compound; symmetry; system; theory; result
Mg4Zr13O30; P1; -; DD-RSH-CAM with spin-orbit coupling; calculated minimum direct energy gap less the fundamental gap with the dielectric-dependent range-separated hybrid DD-RSH-CAM 0.03 eV
Na3BSe3; P21/c; -; HSE06; calculated band gap E_g 3.27 eV
Au3Sn2Sb; P63/mmc; -; r2SCAN+rVV10, from the Fermi surface; average plasma frequency 6.94 eV
Be2CsF8Sb; P-3, trigonal; -; rev-vdW-DF2; atomic volume 16.7 Å³/atom
Mn2S5Sb2; C2/m, monoclinic; -; r2SCAN+rVV10; "mass per unit volume 4.38 g/cc; decomposition energy ΔE_d (compound minus competing phases) 73 meV per atom; cohesion energy 3.69 eV per atom"
Dy3Ge2Ni; Pnma, orthorhombic; -; r2SCAN; "ratio of the second-largest to the largest principal plasma energy 0.68; solar absorption efficiency of a flat surface 51 %; light transmittance τ_v of a layer of thickness 10 nm under daylight illumination 29 %; plasmonic quality factor −ε_1/ε_2 at 800 nm 0.00; reflectivity at 800 nm 51 %; polarization contrast in reflectance at 800 nm 9 points"
AcNbO6Zr; P-31c, trigonal; -; r2SCAN; "shear modulus 53 GPa; modulus of elasticity 140 GPa"
Bi5Te7Y6; C222, orthorhombic; compare: mixture; LDA; "LDA equilibrium volume 27.90 Å³/atom; energy of formation ΔE_f (DFT-LDA) -1.124 eV per atom"
LuAlO3 (LuAP); P63/mmc, hexagonal; (10-10)-oriented surface; r2SCAN; E_surf 1.10 J/m^2
NaTiWCo2As3; P3m1; -; r2SCAN; B_0 86 GPa
Mg2AlN2; P-3m1; -; r2SCAN+rVV10; "mass per unit volume 2.86 g/cc; decomposition energy ΔE_d (compound minus competing phases) 216 meV per atom; cohesion energy 4.33 eV per atom; DOS at E_F 0.17 per eV per atom"
B2Hf2N; R-3m, rhombohedral; -; r2SCAN; "minimum over directions of the r2SCAN phonon-limited resistivity ρ at room temperature 10.52 micro-ohm cm; ρ_max/ρ_min over crystal directions in r2SCAN 1.05; Ziman resistivity ρ_e-ph at T = 77 K (r²SCAN) 1.06 micro-ohm cm; r2SCAN phonon-limited TCR at room temperature 0.456 % per K; Drude mean free time of electrons at room temperature from the r2SCAN functional 12.1 fs; r2SCAN plasma frequency 6.15 eV"